{"compound": "GaScO3", "space_group": "R3c", "method": "DFT (LDA)", "remark": "doubtful: it includes the strain energy of another functional's geometry", "formation energy per atom [eV atom⁻¹]": -3.01}
{"compound": "platinum (Pt)", "space_group": "No. 225", "method": "vdW-DF2", "average DOS within approximately ±0.2 eV of the Fermi level [states/eV per atom]": 2.183, "Fermi velocity averaged over the Fermi surface [10⁵ m/s]": 3.421, "arithmetic mean of the Voigt and Reuss shear moduli [GPa]": 27.21, "E_VRH [GPa]": 76.99, "elastic stiffness constant C11 [GPa]": 172.0, "elastic stiffness constant C12 [GPa]": 139.9, "expt.": "shear modulus = 63.12 GPa (298 K, quasi-isotropic), Young's modulus = 167 GPa (293 K), C11 = 347 GPa (cubic, single crystal, 298 K), C12 = 250.7 GPa (fcc, 298 K)"}
{"compound": "zirconium germanate (ZrGeO4)", "space_group": "No. 47", "method": "rigid-ion Morse (force field)", "arithmetic mean of the Voigt and Reuss shear moduli [GPa]": 121.7, "E_VRH [GPa]": 317.5, "νH": 0.304, "aggregate compressional wave velocity VP [km/s]": 8.785, "shear sound speed (polycrystalline) [km/s]": 4.660, "Debye characteristic temperature from elastic data [K]": 692.0}
{"compound": "ScGa2BP4", "space_group": "No. 6", "system": "under an applied pressure of 8 GPa", "method": "RPBE", "CBM effective mass [m₀]": 0.52}